Simulation summary

vapor-phase ligand metathesis of Sn(CH3)Cl with Al(CH3)3 giving Sn(CH3)2 and Al(CH3)2Cl
functional: collision-limit rate theory on ωB97M-V//ωB97X-D3(BJ)
remark: not checked against measurements; no saddle was found, and the real rate may be far lower
base-10 logarithm of an upper bound on the probability of reaction per collision (300 °C, high-pressure limit): -0.1
base-10 logarithm of an upper bound on the probability of reaction per collision (400 °C, high-pressure limit): -0.1

gas-phase reaction Sc(CH3O)2Br + CH3OH → Sc(CH3O)3 + HBr
functional: collision-limit rate theory on ωB97M-V//ωB97X-D3(BJ)
remark: this method missed its lab check on rates; no saddle was found, and the real rate may be far lower
base-10 logarithm of an upper bound on the probability of reaction per collision (100 °C, high-pressure limit): -7.3
base-10 logarithm of an upper bound on the probability of reaction per collision (200 °C, high-pressure limit): -5.9
base-10 logarithm of an upper bound on the probability of reaction per collision (300 °C, high-pressure limit): -5.0
base-10 logarithm of an upper bound on the probability of reaction per collision (400 °C, high-pressure limit): -4.3